- hydroxylated anatase TiO2(001), with 4.7 terminal OH per nm², O atom (in C3H9O3Ti; bonded to C and Ti; one of 2 alike) of the adsorbed product of the step O-H* + Ti(OMe)4 → O-Ti(OMe)3* + MeOH, coverage 0.78 per nm²: r2SCAN+rVV10 (remark: the real surface's full reconstruction is left out; the product may have lower forms) internuclear distance of the oxygen-carbon bond 1.40 Å, internuclear distance of the oxygen-titanium bond 1.79 Å, vertical distance above the highest heavy atom of the adsorbate-free surface 2.2 Å
- Si(110) with a full monolayer of H, one bound to each top Si atom, O atom (in CH3O2; bonded to C, and to Si of the surface) of reacted HCOOH (turned into CH3O2 (with H from the slab, on Si)), 0.80 nm⁻² coverage: r2SCAN+rVV10 (remark: other products may be lower) internuclear distance of the oxygen-carbon bond 1.41 Å, adsorbate–surface O–Si bond length 1.67 Å, vertical distance above the highest heavy atom of the adsorbate-free surface 1.2 Å
- F-terminated amorphous HfO2 (6.7 F nm⁻²), O atom (bonded to C, and to Hf of the surface) of intact adsorbed acetic acid, 0.84 nm⁻² coverage: r2SCAN+rVV10 (remark: one small patch, and a learned potential made the glass; the surface is metastable, as it has a lower form; at best metastable, as a reacted form is lower; a bond of the surface opens) internuclear distance of the oxygen-carbon bond 1.24 Å, adsorbate–surface O–Hf bond length 2.13 Å, vertical distance above the highest heavy atom of the adsorbate-free surface -0.6 Å
- bare Ru(0001), O atom (bonded to C, and to Ru of the surface; one of 3 alike) of intact adsorbed Cr(CO)6, coverage 0.99 per nm²: r2SCAN+rVV10 (remark: at best metastable, as a reacted form is lower) internuclear distance of the oxygen-carbon bond 1.25 Å, adsorbate–surface O–Ru bond length 2.10 Å, vertical distance above the highest heavy atom of the adsorbate-free surface 2.1 Å
- monoclinic ZrO2(-111) hydroxylated to 4.5 bridged OH groups/nm², O atom (bonded to C; accepting an H bond from O) of intact adsorbed CoCp(CO)2, 0.75 nm⁻² coverage: r2SCAN+rVV10 internuclear distance of the oxygen-carbon bond 1.15 Å, H···acceptor distance of the hydrogen bond accepted from O 1.94 Å, vertical distance above the highest heavy atom of the adsorbate-free surface 1.2 Å